With DFT-r2SCAN, we obtain for BaMgAu (P-6m2) an a of 4.769 Å and a c-axis length of 4.796 Å. With DFT-r2SCAN, we obtain for Cs12Pt6CP11 (P1) a theoretical widest DOS gap near the Fermi level EF of 0.410 eV and a theoretical energy separation between the highest filled and lowest empty states of 0.410 eV. With DFT-r2SCAN, we obtain for a neutral Te interstitial in NaZr2AsTe2 (R-3m) (24-atom cell, from the pure elements) a formation enthalpy of 2.58 eV. In experiments on ZnO (P63mc), the ionisation energy is 7.82 eV (photothreshold). Calculations on the (11-20) face of ZnO (R3m) (9.7 Å film) with DFT (LDA) yield an IP of 5.94 eV. With r2SCAN+rVV10, we obtain for a Hg substitutional on In (site 3 of 5) in In8PAs7 (Amm2) (1 in 16) a theoretical energy separation between the highest filled and lowest empty states of 0.000 eV. Calculations on the (1 0 0) face of Mn2CrGeN (I4/mcm) (5.2 Å film) with DFT-PBEsol yield a γ_surf of 2.00 J/m². Calculations on Li4Tl2Al2Se5S3 (P1) with DFT-PBEsol yield a theoretical band gap of 1.63 eV. Calculations on ZrTi3Te12 (Cm) with HSE06+D3(BJ) (remark: doubtful: it includes the strain energy of another functional's geometry) yield a ΔE_mix vs. P21/m ZrTe3 and P21/m TiTe3 of 7.287 meV atom⁻¹. Calculations on the (1 1 0) face of WPd4Au (Pmmm) (6.8 Å film) with EAM (force field) yield a γ_surf of 1.48 J/m². Calculations on the (1 0 0) face of MgZrRh (P4/nmm) (9.7 Å film) with HSE12s yield a theoretical band gap of 0.00 eV. Calculations on TiAuAl (I4mm) with PET-MAD-S 1.6 (machine-learned potential) yield an average volume per atom of 16.3 A^3/atom. With BEEF-vdW, we obtain for a (110) film of PtAg (about 8 Å thick ({100} on the underlying cubic axes), with Cu for the outermost Ag) a work function Φ of 5.19 eV. Calculations on TaW5 (C2/m) with PET-MAD-S 1.6 (machine-learned potential) yield a wavenumber of the lowest-lying optical phonon at the Brillouin zone centre (negative if imaginary) of 124.1 cm⁻¹. With DFT-r2SCAN, we obtain for a Sb substitutional on P in CuPN2 (I-42d) (1 in 10) an a of 4.492 Å, a c-axis length of 7.854 Å, a mean dopant–neighbour distance over the 4 closest atoms of 1.962 Å and a change in average atomic volume of 3.526 %. Calculations on a Ti substitutional on In in In4PAs2Sb (I-42m) (1 in 16) with DFT-HSE06 (remark: doubtful) yield a theoretical widest DOS gap near the Fermi level EF of 0.837 eV. Calculations on Se substituting for N (site 2 of 3) in alpha-P3N5 (C2/c) (1 in 20) with DFT-PBEsol yield a total spin moment ms of the cell of 1 μ_B and a maximum site-projected spin moment of 0.089 μ_B. With PET-OMat-S (machine-learned potential), we obtain for Pb2TeSe (Pmmm) an E_form of -0.48 eV/atom. With DFT-r2SCAN, we obtain for a neutral Al-on-Pd antisite (8-fold site) in Mg3Pd4Al2 (P-3m1) (36-atom cell) an average outward movement of the atoms coordinating the defect site of 0.066 Å and a largest displacement of a host atom of 0.261 Å. With WC, we obtain for Pd6SnSb2 (P-62m) a theoretical band gap of 0.00 eV. With DFT-r2SCAN, we obtain for a (100) film of MoFePtNi (about 7 Å thick, with Mn for the outermost Fe) (remark: doubtful) an electronic density of states near the Fermi level (within about 0.2 eV) of 0.811 states/eV per atom, a spin polarisation in the vicinity of the Fermi level of -4.73 % and a maximum site-projected spin moment of 4.056 μ_B. With r2SCAN+SOC, we obtain for Nb substituting for Ta (14-fold site) in Zr2Ta3Ge4 (P21/c) (1 in 12) (remark: doubtful: it includes the strain energy of another functional's geometry) a substitution energy E_sub of -0.25 eV. With DFT-r2SCAN, we obtain for PdCoSn4 (P4/mmm) an a of 4.419 Å, a c-axis length of 6.439 Å, a D_calc of 8.454 g/cm^3, a mean nearest-neighbor separation of 2.701 Å and a mean Co–neighbor distance (8 nearest neighbors) of 2.684 Å. With r2SCAN+D3(BJ), we obtain for a neutral Br-on-La antisite in La2GeBr2 (P-3m1) (35-atom cell) a theoretical widest DOS gap near the Fermi level EF of 0.303 eV and a theoretical energy separation between the highest filled and lowest empty states of 0.303 eV. Calculations on a neutral Te vacancy (next to 4 Bi and 2 In) in InBi3Te4 (I4/mmm) (40-atom cell) with DFT-PBEsol (remark: doubtful) yield an electronic density of states near the Fermi level (within about 0.4 eV) of 0.437 states/eV per atom.